Al(CH3)3 adsorbed on Rh(100) | r²SCAN+rVV10//rev-vdW-DF2 (remark: the same calculation in rev-vdW-DF2 missed its lab check on binding energies) | harmonic Gibbs free energy of adsorption at 10 Pa and 200 °C -1.37 eV | harmonic Gibbs free energy of adsorption at 10 Pa and 300 °C -1.07 eV | harmonic Gibbs free energy of adsorption at 10 Pa and 400 °C -0.77 eV
diamond cubic silicon, complex of F at an interstitial site and substitutional C (F_{i}–C_{Si}), total magnetization (μB): 1 for q = 0, 0 for q = -1, metastable minimum for q = -1 | r2SCAN meta-GGA (remark: one charge is never the lowest (negative U); one charge would lose its carrier to a band) | mass-weighted atomic displacement between the relaxed 0 and -1 charge states 1.88 amu^½ Å | maximum displacement of any atom between the q = 0 and q = -1 geometries 0.30 angstrom
cubic gallium(III) nitride (GaN) (No. 216), (110) cleavage, separated between two adjacent mixed Ga–N layers, originally 1.59 Å apart | r²SCAN+rVV10 on r²SCAN geometries (remark: not checked against measurements) | relaxed work of separation W_sep in the 1×1 surface cell (both surfaces combined) 4.46 J/m^2 | rigid decohesion energy (sum over both surfaces, no relaxation) 5.54 J/m^2 | rigid-block cohesive strength estimated at the separation of maximum traction in r2SCAN 40.0 GPa
β2(2×4) GaAs (001) slab with an otherwise bare surface, reaction PH3(g) + Cl* → PH2* + HCl(g) (exchange with a surface group; the molecule's H atom bonds to the surface group's Cl atom, and the rest of the molecule stays on the surface) at a surface Ga atom at the trench's edge, H bonded to a neighbouring As, A = 2.55 nm² per cell | HSE06-D3(BJ)//r²SCAN+rVV10 (remark: not checked against measurements; a higher saddle may lie on the way; the barrier may be largely the molecule's release from another site; the path ends above the lowest product, and the step's own rise may be far lower) | overall activation energy, largest rise from any state to a later one, with desorption included 2.32 eV